DFT results

- (1 1 0) TaW surface [Cmme], 5.2 Å thick film: r2SCAN density of states within about 0.2 eV of the Fermi energy 1.129 states/eV per atom
- Ni2GeSi [Pmn21], (100) surface, 6.7 Å film: PBE density of states within about 0.2 eV of the Fermi energy 0.435 states/eV per atom